DFT results

When the reaction Co(iPr-amd)2* → Co(CH3CH(CH3)NC(CH3)NC(CH3)CH3)(iPr-amd)* + H* on Co/Si-terminated CoSi(100) precovered with 10.2 H per nm² (1.56 nm² cell, iPr-amd: N,N'-diisopropylacetamidinate) is calculated with rev-vdW-DF2 (remark: the barrier may be far too high, as the path may not begin at the reactant's lowest pose), the length of the breaking C-H bond in the transition state is 1.57 Å, the ν‡ (magnitude of the imaginary frequency, fixed slab) is 566 cm⁻¹, the net QTAIM charge on the adsorbate in the transition state is -1.43 e and the ZPE(TS) − ZPE(reactant state) is -0.18 eV.